crystal; functional; remark; result
formation of cyclo[C(CH2CH3)CH2CH2CHCH]* and H* from cyclo[C(CH2CH3)CH2CH2CH2CH]* on the Ru(0001) facet; optB88-vdW//rev-vdW-DF2; the same calculation in rev-vdW-DF2 missed its lab check; "energy barrier for the surface reaction from the adsorbed initial state 0.30 eV; energy of the activated complex relative to the reactant in the gas phase -1.19 eV"
surface reaction MoO(OH)Cl2_ads → MoOCl2_ads + OH_ads over Mo(111); RPBE//rev-vdW-DF2; -; energy barrier for the surface reaction from the adsorbed initial state 0.31 eV